Computed values

gaseous Re(OH)3⁻, quartet, anion of: trihydroxorhenium by ωB97M-V//ωB97X-D3(BJ) -> ΔE_elec (doublet − quartet) 0.18 eV
gaseous MoF2(OH), name: difluoro(hydroxo)molybdenum by B2GP-PLYP-D3(BJ)//ωB97X-D3(BJ) (remark: the doublet is spin-contaminated, so the true gap may differ much) -> ΔE_elec (doublet − quartet) 0.64 eV
gaseous Ru(NH2)2⁻, quartet, anion of: diamidoruthenium by PBE0-D3(BJ)//ωB97X-D3(BJ) (remark: a structure keeps a stray imaginary mode) -> ΔE_elec (doublet − quartet) 0.26 eV
gaseous IrF2, name: iridium difluoride by B2GP-PLYP-D3(BJ)//ωB97X-D3(BJ) (remark: the doublet is spin-contaminated, so the true gap may differ much) -> ΔE_elec (doublet − quartet) 0.36 eV
gaseous WOF, name: fluorooxotungsten by ωB97M-V//ωB97X-D3(BJ) (remark: the doublet is spin-contaminated, so the true gap may differ much) -> ΔE_elec (doublet − quartet) 0.39 eV
gaseous Co(SiCl3)⁺, quartet, rearranged, cation of: (trichlorosilyl)cobalt by B2GP-PLYP-D3(BJ)//ωB97X-D3(BJ) (remark: the doublet is spin-contaminated, so the true gap may differ much; a ground state's spin is unsure) -> ΔE_elec (doublet − quartet) -0.19 eV
gaseous Ti(NEtMe), name: (ethylmethylamido)titanium by ωB97M-V//ωB97X-D3(BJ) (remark: the doublet is spin-contaminated, so the true gap may differ much; a ground state's spin is unsure) -> ΔE_elec (doublet − quartet) 0.13 eV
gaseous CoH(CO)⁺, quartet, cation of: carbonylhydridocobalt by r²SCAN-D4//ωB97X-D3(BJ) (remark: a ground state's spin is unsure) -> ΔE_elec (doublet − quartet) -0.13 eV
gaseous Nb(NH2)2, name: diamidoniobium by ωB97M-V//ωB97X-D3(BJ) (remark: the doublet is spin-contaminated, so the true gap may differ much) -> ΔE_elec (doublet − quartet) 0.31 eV
gaseous MoCpH⁺, quartet, cation of: (cyclopentadienyl)hydridomolybdenum by ωB97M-V//ωB97X-D3(BJ) -> ΔE_elec (doublet − quartet) 0.18 eV
gaseous RhCp(OH2)⁻, quartet, in loosely held pieces, anion of: aqua(cyclopentadienyl)rhodium by ωB97M-V//ωB97X-D3(BJ) -> ΔE_elec (doublet − quartet) 0.16 eV
gaseous MoF4⁻, quartet, anion of: molybdenum tetrafluoride by B2GP-PLYP-D3(BJ)//ωB97X-D3(BJ) (remark: the doublet is spin-contaminated, so the true gap may differ much) -> ΔE_elec (doublet − quartet) 0.52 eV
gaseous MoCl3(NCMe), name: (acetonitrile)trichloromolybdenum by PBE0-D3(BJ)//ωB97X-D3(BJ) -> ΔE_elec (doublet − quartet) 0.27 eV
gaseous RhF2, name: rhodium difluoride by ωB97M-V//ωB97X-D3(BJ) (remark: the doublet is spin-contaminated, so the true gap may differ much) -> ΔE_elec (doublet − quartet) 0.48 eV
gaseous CoCp⁻, quartet, anion of: (cyclopentadienyl)cobalt by ωB97M-V//ωB97X-D3(BJ) (remark: the doublet is spin-contaminated, so the true gap may differ much; a structure keeps a stray imaginary mode) -> ΔE_elec (doublet − quartet) 0.15 eV
gaseous RuBr2(CO)⁺, quartet, cation of: dibromo(carbonyl)ruthenium by r²SCAN-D4//ωB97X-D3(BJ) (remark: a ground state's spin is unsure) -> ΔE_elec (doublet − quartet) 0.14 eV
gaseous Ti(OEt), name: ethoxotitanium by ωB97M-V//ωB97X-D3(BJ) (remark: the doublet is spin-contaminated, so the true gap may differ much; a ground state's spin is unsure) -> ΔE_elec (doublet − quartet) -0.07 eV
gaseous RuF2(CO)2⁺, quartet, cation of: dicarbonyldifluororuthenium by ωB97M-V//ωB97X-D3(BJ) -> ΔE_elec (doublet − quartet) 0.49 eV
gaseous CoI(CO)2⁺, quartet, cation of: dicarbonyliodocobalt by ωB97M-V//ωB97X-D3(BJ) (remark: the doublet is spin-contaminated, so the true gap may differ much; a ground state's spin is unsure) -> ΔE_elec (doublet − quartet) 0.12 eV
gaseous Co(EtCp)⁺, quartet, cation of: (ethylcyclopentadienyl)cobalt by B2GP-PLYP-D3(BJ)//ωB97X-D3(BJ) (remark: the doublet is spin-contaminated, so the true gap may differ much) -> ΔE_elec (doublet − quartet) 0.27 eV
gaseous Ru(CO)⁺, quartet, cation of: carbonylruthenium by ωB97M-V//ωB97X-D3(BJ) (remark: the doublet is spin-contaminated, so the true gap may differ much) -> ΔE_elec (doublet − quartet) 0.39 eV
gaseous MoSF2⁻, quartet, anion of: difluorosulfidomolybdenum by ωB97M-V//ωB97X-D3(BJ) -> ΔE_elec (doublet − quartet) 0.22 eV
gaseous Ta(NMe2)⁻, quartet, anion of: (dimethylamido)tantalum by ωB97M-V//ωB97X-D3(BJ) (remark: the doublet is spin-contaminated, so the true gap may differ much) -> ΔE_elec (doublet − quartet) 0.58 eV
gaseous WF3, name: tungsten trifluoride by PBE0-D3(BJ)//ωB97X-D3(BJ) (remark: the doublet is spin-contaminated, so the true gap may differ much; a ground state's spin is unsure) -> ΔE_elec (doublet − quartet) 0.31 eV